Computed values

The 151Eu Mössbauer spectrum of orthorhombic EuInRh in Pnma was studied in r2SCAN meta-GGA, where its isomer shift against EuF3 (Eu) equals -5.4 mm/s, its quadrupole coupling (Eu) equals 7.61 mm/s, its field gradient Vzz (Eu) equals 6.06 ×10²¹ V/m² and its field gradient's asymmetry (Eu) equals 0.13. Within r2SCAN meta-GGA, the 151Eu Mössbauer spectrum of monoclinic Ba$_3$Eu$_2$N$_6$Si$_2$ in C2/c is found to have an isomer shift against EuF3 (Eu) of -7.4 mm/s, a quadrupole coupling (Eu) of 32.58 mm/s, a field gradient Vzz (Eu) of 25.9 ×10²¹ V/m² and a field gradient's asymmetry (Eu) of 0.65. 151Eu Mössbauer spectroscopy of europium palladium phosphide (EuPd2P2) in I4/mmm was studied in r2SCAN meta-GGA, where its isomer shift against EuF3 (Eu) equals -8.7 mm/s, its quadrupole coupling (Eu) equals -2.81 mm/s, its field gradient Vzz (Eu) equals -2.24 ×10²¹ V/m² and its field gradient's asymmetry (Eu) equals 0.19. Within r2SCAN+rVV10, the 151Eu Mössbauer spectrum of CsEuAsS3 in P21/c is found to have an isomer shift against EuF3 (Eu) of -12.2 mm/s, a quadrupole coupling (Eu) of 11.33 mm/s, a field gradient Vzz (Eu) of 9.02 ×10²¹ V/m² and a field gradient's asymmetry (Eu) of 0.63.